AgGaSTe (Cc), (010) surface, 12.7 Å film
functional: HISS
calculated VBM–CBM gap: 2.5 eV

Ir4Al, film with its surfaces parallel to the (100) planes, slab thickness ca. 9 Å, Miller indices {310} in the underlying cubic lattice, Co substitution at the outermost Ir positions
functional: HSE12s
calculated VBM–CBM gap: 0.0 eV

monoclinic Po6Bi4As2Se3 (C2/m, No. 12)
functional: B3PW91
calculated VBM–CBM gap: 0.2 eV

orthorhombic HfTa5Mo6 (Immm, No. 71)
functional: hybrid DFT (HSE06)
calculated VBM–CBM gap: 0.0 eV

orthorhombic WAg(100) (Cmme, No. 67), 4.7 Å slab
functional: hybrid DFT (HSE06)
calculated VBM–CBM gap: 0.0 eV

orthorhombic Ge3O4(010) (Pbam, No. 55), 16.7 Å slab
functional: hybrid DFT (HSE06)
calculated VBM–CBM gap: 2.6 eV

Ba2PdGa2 (C2/m), (010) surface, 8.6 Å film
functional: DFT-PBEsol
calculated VBM–CBM gap: 0.0 eV

AuCu3-type UIr3(111), 11.6 Å slab
functional: r2SCAN+SOC
calculated VBM–CBM gap: 0.0 eV
measured: bulk UIr3 (AuCu3 type, Pm-3m): band gap = 0 eV (a metal, no gap)

monoclinic Cd2Al8Sb2AsP5Se2 (Pm, No. 6)
functional: DD-r2SCANH
calculated VBM–CBM gap: 1.5 eV

monoclinic Cd2HgZn2S5 (Cm, No. 8)
functional: hybrid DFT (HSE06)
calculated VBM–CBM gap: 2.0 eV

tetragonal NaAgGaBO4 (I-4, No. 82)
functional: HSE03
calculated VBM–CBM gap: 2.8 eV

tetragonal AlO (I4/mmm, No. 139)
functional: B3PW91
calculated VBM–CBM gap: 4.1 eV